DFT results

At the rev-vdW-DF2//r2SCAN+rVV10 level, the etch step Cl2(g) → Cl (on its neighbour Ge) + Cl (on the site's own Ge), with the surface's Ge-Ge (the named bond) parted (the first reaction of Cl2 near the Ge-Ge chain bond of (*Ge)(*GeF)GeF2; once the site has reacted with 1 F2) on Ge(110) whose top-layer Ge atoms each carry one F (surface area of 1.36 nm² per cell) (remark: r2SCAN+rVV10 missed its lab check on barriers; another bond may react more easily) shows a ΔE‡ relative to the adsorbed state of 0.22 eV, an energy of the TS referenced to the separated reactants of -0.07 eV, a reverse barrier of 2.02 eV and a max_(i<j) (Ej − Ei) along the reaction path of 0.22 eV.
At the HSE level, O_i near the SiO2/4H-SiC(0001) and (000-1) interfaces (structure model 3) (interface 1 of SiO2 on Si-face 4H-SiC (0001), 5.6 Å into the 4H-SiC, coordinated by 1 C and 2 Si in charge state +2 and by 4 Si in charge state -2) (remark: one site in one model; a charge may be bound only by the small cell; this method missed its lab check) shows a Fermi-contact term A_iso for Si-29, atom of highest spin density, q = -1 of -103.9 MHz.
At the HSE level, a Si atom (bonded to 1 H at 1.60 Å and 3 Si at 2.33 to 2.36 Å; bonded to the added H; 2.6 Å into the Si from the interface) at P on Si's site with added H (charge +2; 2.7 Å into the Si from the interface) in a stack of SiO2 on (001) silicon (remark: one small model of the interface) shows an IAO partial charge on Si in the ground state of 0.14 e.
According to GGA-PBEsol, the band of the O-C stretch of CH3 bonded to O (mixed with the Si-O stretch of O bonded to Hf and Si; 2 modes per cell) at the reacting site after the step O-H* + O-Hf(OMe)3* → (O)2Hf(OMe)2* + MeOH (earlier: Hf(OMe)4 monomer binds at O-H and loses OMe as MeOH) on amorphous SiO2 with a surface OH density of 4.1 nm⁻² (in-plane cell area of 1.5 nm²) (remark: one small patch, and a learned potential made the glass; the product may have lower forms) has a mean length of the bonds involved in the stretch of 1.404 angstrom.
According to HSE06 ΔSCF on r2SCAN+rVV10 geometries, a C atom (in C4H12NSi; bonded to 3 H and C; one of 2 alike) of the adsorbed product of the step SiH2(NEt2)2 → SiH2(NEt2)* + NEt2* on wurtzite (B4) ZnO with a bare (10-10) surface (surface coverage 0.75 nm⁻²) (remark: its lab check passed, but had no case like this; the product may have lower forms) has a C 1s core ionization energy (relative to the vacuum level of the surface with no adsorbate, calibrated using one experimental peak) of 290.40 eV.
At the DD-RSH-CAM level, the point defect Be_Ga in corundum-type Ga2O3 shows a dNN(Be–O) at q = +3 of 1.55 angstrom, a displacement of Be from the lattice site in charge state +3 of 0.86 angstrom, a dNN(Be–O) at q = +2 of 1.62 angstrom, a displacement of Be from the lattice site in charge state +2 of 0.57 angstrom, a dNN(Be–O) at q = +1 of 1.63 angstrom and a displacement of Be from the lattice site in charge state +1 of 0.55 angstrom.
According to r2SCAN+rVV10//rev-vdW-DF2, AlBrCl2(ads) → AlBrCl(ads) + Cl(ads) on Al-terminated D023-ZrAl3(110) (remark: the same calculation in rev-vdW-DF2 missed its lab check) has a forward barrier Ea,fwd, referenced to the adsorbed reactant of 0.15 eV and a transition-state level on the energy profile, with the gas-phase reactant as zero of -2.21 eV.
According to PBEsol at r2SCAN's lattice, a vacancy of C next to interstitial H in 3C-SiC (space group F-43m) (3C polytype, charge +1, Cs but nearly C2v symmetry, local vibrational mode: the highest of 2, mainly a stretch of Si-H) (remark: rough, as the stretch pulls hard on its neighbours) has an ω_harm (90-site cell, 1 k-point) of 1560 cm⁻¹.
At the GGA-PBEsol level, Zr-site co-substituted SrZrO3 perovskite (1 Al + 1 Nb, 8-f.u. cell) (most stable ordering found, relaxed to zero stress, space group P-1, pc axes ordered a ≤ b ≤ c, single domain at 0 K, clamped lattice) (remark: the same calculation in r2SCAN+rVV10 missed its lab check) shows an orientationally averaged static dielectric constant of 55.2, an a-axis static dielectric constant of 50.8, a static dielectric constant along b of 57.8 and a static εr along c of 57.1.
At the r2SCAN on PBEsol geometries level, Ni54Al36N10 (amorphous) (melt-quench structure, spins initialised parallel) (remark: this functional tends to overestimate metals' moments; a learned potential made the glass) shows a mean local moment magnitude of 0.01 μB and a maximum atomic magnetic moment magnitude of 0.66 μB.
At the r2SCAN + T-matrix and Boltzmann transport level, the point defect N_i in wurtzite BeO (q = -1, w/o free-carrier scattering, directional avg.) (remark: this method missed its lab check on dopants that give free carriers; the defect's scattering is probably a little low) shows a critical defect density nc for a 10% loss of lattice thermal conductivity (LTC) at 300 K of 6.5e+18 cm⁻³ and a critical defect density nc for a 50% loss of lattice thermal conductivity (LTC) at 300 K of 7.4e+19 cm⁻³.
At the r²SCAN level, an O atom (bonded to 1 In and 2 Zn; 2.75 Å from the defect) at interstitial H (charge +1; as a hydroxyl; nearest metals Zn at 2.3 Å, Zn at 2.3 Å, Zn at 2.6 Å, In at 2.6 Å and In at 2.8 Å) in amorphous oxide of In and Zn in the atomic ratio 1:1 (remark: not checked against measurements; a learned potential made the glass; without the cell's charged background, about 0.2 eV higher per unit of positive charge; with the core hole its sign may differ) shows an initial-state O 1s core-level shift (CLS) from the mean O binding energy in the defect-free film of -0.08 eV and an O 1s BE shift (initial state only, same atom, defective minus pristine) of -0.17 eV.
At the B3LYP-D4/C-PCM with no outer waters level, aqueous [Bi(C2H3N3)2(H2O)6]³⁺ (square antiprismatic, singlet, ligand bound by 2 ring N, protonated at ring N ×2; ligand, in any protonation state: 1,2,4-triazole) shows a max. harmonic vib. freq. of 3826 cm⁻¹.
According to r²SCAN, an In atom (bonded to 6 O; 3.82 Å from the defect) at an O vacancy holding two H (charge +2; as one H on metal and a hydroxyl; the missing O was bonded to 2 In and 1 Zn; nearest metals Zn at 1.9 Å, In at 2.3 Å, In at 2.5 Å, Zn at 2.7 Å and In at 3.4 Å) in amorphous In-Zn oxide (In:Zn = 5:1) (remark: not checked against measurements; a learned potential made the glass; without the cell's charged background, about 0.2 eV higher per unit of positive charge; with the core hole its sign may differ) has an initial-state In 1s core-level shift (CLS) from the mean In binding energy in the defect-free film of -0.35 eV and an In 1s BE shift (initial state only, same atom, defective minus pristine) of 0.06 eV.
According to HSE, F_O–Zn_Al in alpha-Al2O3 (charge +1, spin 1/2, about C1 symmetry, nucleus: Al with 6 O at 1.85 to 1.95 Å, 1.95 Å from the atom with the most spin) has a ²⁷Al nuclear quadrupole coupling constant (NQCC) of 4.73 MHz, an electric field gradient asymmetry parameter of 0.67, a spin density integrated over the atom's Voronoi cell of -0.005 electrons, a PAW-sphere s spin population of the atom of -0.002 electrons, a site-projected net spin of p character (PAW sphere) of -0.003 electrons and a d-orbital spin population in the atom's PAW sphere of -0.001 electrons.
At the GGA-PBEsol level, Sr- and W-codoped o-ZrO2 (Pca2₁), Sr at 6.25% and W at 6.25% of the cation sublattice (cell and ions relaxed to zero stress, single Zr28Sr2W2O64 SQS cell) (remark: not checked against measurements; uncertain, as one strain is very soft) shows a BH of 185 GPa and a modulus of rigidity (Hill average) of 90 GPa.